First-principles data

DFT-PBEsol predicts that orthorhombic GaIn₉Pb₂ (Pmmm) has a density of 8.122 g/cm³, a mean distance to the nearest neighbour of 3.178 Å, a lattice constant a of 4.799 Å, a lattice constant b of 5.063 Å, a lattice constant c of 12.77 Å and a mean distance from Pb to its 12 nearest neighbours of 3.374 Å.

hybrid DFT (HSE06) gives monoclinic CsKNa₂SeTe (Pm) a density of 3.370 g/cm³, a mean distance to the nearest neighbour of 3.206 Å, a lattice constant a of 9.658 Å, a lattice constant b of 5.036 Å, a lattice constant c of 9.659 Å and a β of the conventional cell of 117.0 °.

DFT (r2SCAN) gives CaZn3RuO6 (R-3c) a density of 5.413 g/cm³, a mean distance to the nearest neighbour of 1.965 Å, a lattice constant a of 9.115 Å, a lattice constant c of 11.09 Å, a mean distance from Ca to its 6 nearest neighbours of 2.354 Å and a mean distance from Zn to its 6 nearest neighbours of 2.317 Å.

hybrid DFT (HSE06) gives orthorhombic CaO₃Si (Cmcm) a density of 4.139 g/cm³, a mean distance to the nearest neighbour of 1.913 Å, a lattice constant a of 2.779 Å, a lattice constant b of 9.816 Å, a lattice constant c of 6.833 Å and a mean distance from Si to its 6 nearest neighbours of 1.819 Å. In experiments on CaO3Si (phase not stated), the density is 2.92 g/cm³ (given as specific gravity).

DFT-PBEsol predicts that monoclinic Al₆Mo₂Sc₇Ti (C2) has a density of 4.089 g/cm³, a mean distance to the nearest neighbour of 2.789 Å, a lattice constant a of 6.625 Å, a lattice constant b of 13.28 Å, a lattice constant c of 6.612 Å and a β of the conventional cell of 90.23 °.

DFT (r2SCAN) predicts that orthorhombic AuCuMg₃Y₂ (Amm2) has a density of 5.218 g/cm³, a mean distance to the nearest neighbour of 2.881 Å, a lattice constant a of 3.547 Å, a lattice constant b of 4.451 Å, a lattice constant c of 20.61 Å and a mean distance from Cu to its 9 nearest neighbours of 2.890 Å.

DFT (r2SCAN) gives triclinic C₄Ge₂Pb₂Si₃Sn (P1) a density of 6.476 g/cm³, a mean distance to the nearest neighbour of 2.061 Å, a lattice constant a of 6.035 Å, a lattice constant b of 6.067 Å, a lattice constant c of 6.590 Å and a mean distance from Sn to its 4 nearest neighbours of 2.403 Å.

hybrid DFT (HSE06) predicts that monoclinic Br₃Cs₂I (Cm) has a density of 3.389 g/cm³, a mean distance to the nearest neighbour of 3.104 Å, a lattice constant a of 9.339 Å, a lattice constant b of 6.902 Å, a lattice constant c of 9.621 Å and a β of the conventional cell of 91.70 °.

DFT (r2SCAN) predicts that rhombohedral InO₃V (R3c) has a density of 6.261 g/cm³, a mean distance to the nearest neighbour of 2.019 Å, a lattice constant a of 5.300 Å, a lattice constant c of 13.98 Å, a mean distance from In to its 6 nearest neighbours of 2.204 Å and a mean distance from V to its 6 nearest neighbours of 2.039 Å.

DFT (r2SCAN) predicts that tetragonal CrMn₆Mo₃V₂ (I4mm) (remark: doubtful: the cells may be in different spin or electronic states, so their differences needn't come from the stated change) has a density of 8.689 g/cm³, a mean distance to the nearest neighbour of 2.470 Å, a lattice constant a of 4.061 Å, a lattice constant c of 17.88 Å, a mean distance from Cr to its 8 nearest neighbours of 2.478 Å and a mean distance from Mo to its 8 nearest neighbours of 2.571 Å.

DFT (r2SCAN) gives Zr2TiPdNi3P4 (Pm) a density of 6.551 g/cm³, a mean distance to the nearest neighbour of 2.375 Å, a lattice constant a of 6.202 Å, a lattice constant b of 3.703 Å, a lattice constant c of 7.031 Å and a β of the conventional cell of 91.45 °.

hybrid DFT (HSE06) gives cubic Co₄GeMn₄Sn₃Ti₄ (P4̄3m) a density of 8.523 g/cm³, a mean distance to the nearest neighbour of 2.545 Å, a lattice constant a of 5.940 Å, a mean distance from Ge to its 8 nearest neighbours of 2.518 Å and a mean distance from Sn to its 8 nearest neighbours of 2.591 Å.

DFT (r2SCAN) predicts that orthorhombic CdPd₃Y₃Zn₂ (Amm2) has a density of 7.558 g/cm³, a mean distance to the nearest neighbour of 2.758 Å, a lattice constant a of 3.884 Å, a lattice constant b of 12.67 Å, a lattice constant c of 7.403 Å and a mean distance from Zn to its 4 nearest neighbours of 2.710 Å.

DFT (r2SCAN) gives hexagonal Al₆Co₃NiW₆ (P6̄) a density of 10.87 g/cm³, a mean distance to the nearest neighbour of 2.583 Å, a lattice constant a of 6.984 Å, a lattice constant c of 5.426 Å, a mean distance from Co to its 11 nearest neighbours of 2.614 Å and a mean distance from Ni to its 11 nearest neighbours of 2.629 Å.

DFT (r2SCAN) gives Nb5Co6Pt (Immm) a density of 10.14 g/cm³, a mean distance to the nearest neighbour of 2.519 Å, a lattice constant a of 4.284 Å, a lattice constant b of 6.227 Å, a lattice constant c of 12.44 Å and a mean distance from Co to its 13 nearest neighbours of 2.752 Å.

DFT (r2SCAN) predicts that monoclinic Al₂Ga₂HgSb₄Te (Pm) has a density of 5.527 g/cm³, a mean distance to the nearest neighbour of 2.667 Å, a lattice constant a of 7.600 Å, a lattice constant b of 4.407 Å, a lattice constant c of 18.27 Å and a β of the conventional cell of 97.84 °.

DFT-PBEsol gives cubic FeIr₁₂Mn₃ (Im3̄m) a density of 19.52 g/cm³, a mean distance to the nearest neighbour of 2.665 Å, a lattice constant a of 7.548 Å, a mean distance from Mn to its 12 nearest neighbours of 2.667 Å and a mean distance from Fe to its 12 nearest neighbours of 2.673 Å.

DFT (r2SCAN) predicts that BaCu2P4 (Fddd) has a density of 4.383 g/cm³, a mean distance to the nearest neighbour of 2.358 Å, a lattice constant a of 6.283 Å, a lattice constant b of 8.504 Å, a lattice constant c of 22.03 Å and a mean distance from Cu to its 2 nearest neighbours of 2.225 Å.

r2SCAN+D3(BJ) predicts that monoclinic Ag₂C₂N₂OS (Pm) has a density of 4.008 g/cm³, a mean distance to the nearest neighbour of 1.478 Å, a lattice constant a of 3.594 Å, a lattice constant c of 5.752 Å, a β of the conventional cell of 95.42 ° and a mean distance from O to its nearest neighbour of 1.191 Å.

DFT (r2SCAN) gives Sr2Te3Se (P1) a density of 5.021 g/cm³, a mean distance to the nearest neighbour of 2.989 Å, a mean distance from Se to its nearest neighbour of 2.850 Å and a mean distance from Te to its nearest neighbour of 2.838 Å.

DFT-PBEsol gives monoclinic Ge₂S₄Sc₈SiSn (C2/m) a density of 4.243 g/cm³, a mean distance to the nearest neighbour of 2.628 Å, a lattice constant a of 12.89 Å, a lattice constant b of 7.437 Å, a lattice constant c of 7.683 Å and a β of the conventional cell of 124.0 °.

DFT (r2SCAN) gives tetragonal AgAl₄InSe₈ (P4̄2m) a density of 4.447 g/cm³, a mean distance to the nearest neighbour of 2.432 Å, a lattice constant a of 5.490 Å, a lattice constant c of 11.93 Å, a mean distance from In to its 4 nearest neighbours of 2.602 Å and a mean distance from Al to its 4 nearest neighbours of 2.416 Å.

DFT-PBEsol predicts that monoclinic AlCa₂Ga₃Mg₁₀ (C2) has a density of 2.539 g/cm³, a mean distance to the nearest neighbour of 2.818 Å, a lattice constant a of 9.392 Å, a lattice constant b of 10.53 Å, a lattice constant c of 8.235 Å and a β of the conventional cell of 116.0 °.

DFT-PBEsol predicts that Zn2AlGa3Se4S4 (P222) has a density of 4.425 g/cm³, a mean distance to the nearest neighbour of 2.350 Å, a lattice constant a of 5.288 Å, a lattice constant b of 5.301 Å, a lattice constant c of 10.86 Å and a mean distance from Ga to its 4 nearest neighbours of 2.377 Å.